Calculated properties

compound  symmetry  system  measured  theory  result
Rb3BiCl6  Fm-3m, cubic  at the lattice parameters of Cs3BiCl6  -  HSE06@PBE  theoretical direct gap Eg,dir 4.895 eV
HfZr2TiO8  C222, orthorhombic  uniaxial strain ∥ [100]: -1%  -  rev-vdW-DF2  electron effective mass 0.85 m₀
perovskite KTaO3  -  -  band gap 3.5 eV (perovskite, approximate)  HSE06@PBE  theoretical E_gap 3.96 eV
trigonal BaSi2  P-3m1, trigonal  under +1.5% shear between [11-20] and [0001]  -  PBE+D3  lowest zone-center optical phonon frequency (negative if imaginary) 132.8 cm^-1